Q: What does PET-OMat-S (machine-learned potential) give for zinc-blende AlAs in F-43m (-3% biaxial strain in the (001) plane, other dimensions held)?
A: The min. optical phonon freq. at Γ (imag. as negative) is 370.0 cm-1.

Task: estimate the PBEsol result for SnNiAg2 in Fm-3m, no. 225.
Answer: DOS within ~0.2 eV of E_F 0.550 states/eV per atom and ⟨v_F⟩ 5.888 10⁵ m/s

Task: estimate the PBE+U result for Ni3Gd4C5 in C2/m, no. 12.
Answer: heat of formation -0.3 eV per atom

Q: What does LAK give for NiPt2CoGe4 in Pm, no. 6 (-1.6% uniaxial strain along [100])?
A: The DOS within ~0.2 eV of E_F is 0.362 states/eV per atom.